Relaxed structures from a DFT study of rock-salt MgO with 2 B for Mg and 2 N for O in 16 formula units; lowest arrangement found, stress-free

They can include metastable forms, forms that only their symmetry keeps from distorting, and reference structures, such as a clean host or a free molecule. Many lattices were held, and may come from another functional. Learned potentials proposed many of the starting structures, and made any amorphous part.

A crystal, started in the rock salt structure (2 B, 14 Mg, 2 N and 14 O atoms), loosely relaxed in PBEsol with the lattice free:
32
Lattice="4.2446 4.2594 4.2561 4.2384 4.2004 -4.191 -4.2467 4.2025 -4.1972" pbc="T T T"
O -2.09 6.335 -6.273
Mg 0.003 6.327 -6.269
O 2.096 6.297 -6.284
Mg 1.9 8.447 -6.326
B 3.582 7.973 -4.694
O 4.16 6.751 -4.245
N 2.328 8.448 -4.232
O 1.972 4.2 -4.089
Mg 2.06 6.193 -4.132
O -0.049 6.251 -4.09
Mg 0.053 8.42 -4.082
Mg 2.273 8.474 -2.166
Mg -0.053 6.278 -2.064
O 6.306 6.329 -2.096
Mg 2.241 4.214 -2.037
O 2.129 6.288 -2.026
Mg 4.217 6.374 -2.039
Mg 6.319 8.441 -2.008
O 4.228 4.252 -1.906
O 4.234 8.478 -1.881
O -0.13 4.191 -1.818
N 0.098 8.412 -1.825
B 0.55 7.993 -0.545
Mg 2.07 2.255 0.017
O 0.106 6.758 0.017
O 1.821 8.469 0.02
O 2.271 4.232 0.1
Mg 2.157 6.183 0.087
O 4.227 6.386 0.139
Mg 6.399 6.433 0.056
Mg 4.25 8.441 0.078
Mg 4.278 6.264 2.17

A crystal, started in the rock salt structure (2 B, 14 Mg, 2 N and 14 O atoms), loosely relaxed in PBEsol with the lattice free:
32
Lattice="4.2134 4.2464 4.1629 4.2111 4.3402 -4.2545 -4.2038 4.3307 -4.2569" pbc="T T T"
Mg 2.103 6.476 -4.379
O -0.309 6.686 -4.33
O 2.1 8.602 -4.283
O 4.129 10.735 -4.327
Mg 4.229 12.763 -4.259
Mg 4.311 6.442 -2.256
O 2.005 6.472 -2.314
Mg 4.174 10.677 -2.281
Mg -2.088 4.259 -2.211
O 4.176 4.335 -2.194
O -0.042 4.426 -2.21
Mg 2.005 4.428 -2.225
Mg -0.109 6.38 -2.199
O 4.184 8.561 -2.237
Mg 6.257 8.609 -2.191
O 6.123 10.698 -2.187
O 6.325 6.499 -2.089
Mg 2.193 8.48 -2.137
N 1.985 2.16 -1.685
B 0.662 1.666 -1.344
B 2.582 2.865 -0.474
O -0.04 2.073 -0.193
Mg -0.001 4.259 -0.151
O 4.215 6.432 -0.227
N 2.169 4.166 -0.062
Mg 4.286 4.483 -0.057
Mg 6.245 6.438 -0.094
O 2.076 8.334 -0.081
Mg 4.116 8.421 -0.058
O 6.275 8.581 -0.097
Mg 2.162 6.343 0.019
O 4.377 4.698 2.212

A crystal, started in the rock salt structure (Mg7BNO7), loosely relaxed in PBEsol with the lattice free:
{"group": "C2", "cell": {"a": 11.8, "b": 8.503, "c": 8.403, "beta": 134.01}, "sites": [["B", "4c", 0.1908, 0.1968, 0.8662], ["Mg", "2a", 0, 0.2491, 0], ["Mg", "2a", 0, 0.7497, 0], ["Mg", "2b", 0, 0.2687, 0.5], ["Mg", "2b", 0, 0.7513, 0.5], ["Mg", "4c", 0.0031, 0.9834, 0.2519], ["Mg", "4c", 0.0066, 0.5166, 0.7583], ["Mg", "4c", 0.2465, 0.7485, 0.4863], ["Mg", "4c", 0.2476, 0.0128, 0.2452], ["Mg", "4c", 0.248, 0.4851, 0.2562], ["N", "4c", 0.2426, 0.2512, 0.7651], ["O", "2a", 0, 0.0027, 0], ["O", "2a", 0, 0.4947, 0], ["O", "2b", 0, 0.5093, 0.5], ["O", "2b", 0, 0.9949, 0.5], ["O", "4c", 0.0133, 0.7513, 0.2608], ["O", "4c", 0.0384, 0.2514, 0.7806], ["O", "4c", 0.2402, 0.0511, 0.9812], ["O", "4c", 0.2408, 0.2509, 0.2634], ["O", "4c", 0.2484, 0.4995, 0.5006]]}

A crystal, started in the rock salt structure (2 B, 14 Mg, 2 N and 14 O atoms), loosely relaxed in PBEsol with the lattice free:
32
Lattice="4.2695 4.3032 4.3077 4.2148 4.2393 -4.1889 -4.2014 4.1713 -4.2437" pbc="T T T"
O 0.018 8.35 -6.414
Mg 2.124 8.35 -6.255
O 2.094 10.356 -6.307
O 2.089 8.422 -4.282
O -0.006 6.327 -4.151
Mg 2.146 10.439 -4.244
O 4.203 6.361 -4.123
Mg 2.087 6.467 -4.051
Mg 4.2 8.461 -4.119
O 0.011 4.145 -2.197
O 2.087 6.15 -2.091
Mg -0.019 6.296 -2.081
Mg 4.189 6.33 -2.053
Mg 2.117 4.145 -2.039
O 3.838 8.527 -1.98
N 2.182 10.386 -2.004
N 6.39 10.42 -1.977
Mg 4.332 10.627 -2.041
B 2.601 9.1 -1.556
B 6.809 9.134 -1.529
O 2.166 8.537 -0.27
O 6.374 8.571 -0.242
O 2.082 4.216 -0.066
Mg 2.14 6.234 -0.027
O 0.045 6.35 0.002
O 4.254 6.384 0.029
Mg 0.119 8.457 0.043
Mg 4.193 4.256 0.097
Mg 4.328 8.491 0.07
Mg 2.081 2.262 0.165
O 3.831 4.322 2.237
Mg 4.325 6.422 2.175

A crystal, started in the rock salt structure (Mg7BNO7), relaxed in PBEsol with the lattice free:
{"group": "Cc", "cell": {"a": 11.882, "b": 8.483, "c": 8.426, "beta": 134.46}, "sites": [["B", "4a", 0.1911, 0.4212, 0.3872], ["Mg", "4a", 0.0034, 0.4953, 0.4953], ["Mg", "4a", 0.0047, 0.2382, 0.7545], ["Mg", "4a", 0.2492, 0.0092, 0.498], ["Mg", "4a", 0.2508, 0.2525, 0.7626], ["Mg", "4a", 0.2563, 0.2414, 0.2413], ["Mg", "4a", 0.4907, 0.2723, 0.7449], ["Mg", "4a", 0.4992, 0.4982, 0.5033], ["N", "4a", 0.244, 0.2723, 0.4958], ["O", "4a", 0.0001, 0.2473, 0.5047], ["O", "4a", 0.0037, 0.2509, 0.999], ["O", "4a", 0.0163, 0.0017, 0.7707], ["O", "4a", 0.0381, 0.4862, 0.2854], ["O", "4a", 0.2436, 0.4894, 0.2936], ["O", "4a", 0.2614, 0.2279, 0.0117], ["O", "4a", 0.2632, 0.0021, 0.7622]]}

A crystal, started in the rock salt structure (Mg7BNO7), relaxed in r2SCAN+rVV10 with the lattice free:
{"group": "Cc", "cell": {"a": 11.816, "b": 8.431, "c": 8.386, "beta": 134.46}, "sites": [["B", "4a", 0.1912, 0.4216, 0.3873], ["Mg", "4a", 0.0032, 0.4954, 0.4951], ["Mg", "4a", 0.0049, 0.2385, 0.7549], ["Mg", "4a", 0.2497, 0.0089, 0.4985], ["Mg", "4a", 0.251, 0.2529, 0.763], ["Mg", "4a", 0.2564, 0.2416, 0.2415], ["Mg", "4a", 0.4909, 0.2723, 0.7455], ["Mg", "4a", 0.4996, 0.4982, 0.5039], ["N", "4a", 0.244, 0.2726, 0.4957], ["O", "4a", 0.0003, 0.2474, 0.5049], ["O", "4a", 0.0036, 0.2509, 0.9989], ["O", "4a", 0.0165, 0.0018, 0.771], ["O", "4a", 0.0366, 0.4865, 0.2837], ["O", "4a", 0.2434, 0.4897, 0.2927], ["O", "4a", 0.2612, 0.2287, 0.0117], ["O", "4a", 0.2629, 0.0021, 0.7619]]}

A crystal, started in the rock salt structure (Mg7BNO7), relaxed in LDA with the lattice free:
{"group": "Cc", "cell": {"a": 11.746, "b": 8.375, "c": 8.336, "beta": 134.51}, "sites": [["B", "4a", 0.1916, 0.4225, 0.3881], ["Mg", "4a", 0.0031, 0.4954, 0.4949], ["Mg", "4a", 0.005, 0.2391, 0.7549], ["Mg", "4a", 0.2498, 0.0092, 0.4987], ["Mg", "4a", 0.2508, 0.2529, 0.7625], ["Mg", "4a", 0.2563, 0.2419, 0.2415], ["Mg", "4a", 0.491, 0.2719, 0.7452], ["Mg", "4a", 0.4995, 0.4983, 0.5036], ["N", "4a", 0.244, 0.2724, 0.4958], ["O", "4a", 0.0001, 0.2477, 0.5044], ["O", "4a", 0.0038, 0.2514, 0.9996], ["O", "4a", 0.016, 0.002, 0.7704], ["O", "4a", 0.037, 0.4875, 0.2843], ["O", "4a", 0.244, 0.4904, 0.2933], ["O", "4a", 0.2611, 0.2288, 0.0114], ["O", "4a", 0.2625, 0.0021, 0.7616]]}

A crystal, started in the rock salt structure (2 B, 14 Mg, 2 N and 14 O atoms), loosely relaxed in PBEsol with the lattice free:
32
Lattice="4.21 4.2059 4.2458 4.2127 4.1884 -4.2311 -4.268 4.2464 -4.2284" pbc="T T T"
Mg 0.073 6.34 -6.29
O 2.167 6.64 -6.21
B 2.619 7.9 -5.762
O 2.111 8.381 -4.542
Mg 2.095 10.488 -4.359
O -2.068 4.298 -4.288
Mg -0.01 4.22 -4.175
Mg -4.079 4.295 -4.238
Mg -2.07 6.386 -4.153
O 0.056 6.355 -4.161
N 2.177 4.146 -4.015
Mg 2.139 6.202 -3.998
B 2.622 3.607 -2.726
N 2.239 2.291 -2.199
O 3.883 4.157 -2.175
Mg 4.24 6.317 -2.11
Mg 0.018 6.388 -2.077
O 2.135 6.567 -2.095
O 4.288 8.509 -2.067
O -0.371 4.171 -1.994
Mg 6.402 8.374 -1.985
Mg 2.171 8.559 -2.026
Mg 2.162 6.375 -0.086
O 0.06 2.184 0.022
Mg 4.137 4.209 -0.025
O 0.093 6.326 -0.001
O 4.237 6.288 -0.014
Mg 0.241 4.272 0.092
O 2.179 4.324 0.241
O 2.15 2.208 2.129
O 4.301 4.291 2.133
Mg 4.403 6.318 2.102
